Simulation summary

hexagonal GdPr2Ni6Zn9 in P6/mmm / PBE+U / volume 16 Å³/atom
InAl2As3 in P3m1, +0.8% uniaxial strain along [0001] / SevenNet-l3i5 (machine-learned potential) / volume 26 Å³/atom